alpha-quartz silicon dioxide in No. 154, Hf substitutional on Si complexed with a H interstitial (Hf_Si–Hᵢ), charge +1 by DFT (r2SCAN) -> Si Bader charge (one atom, 4.3 Å from the defect center) 3.23 e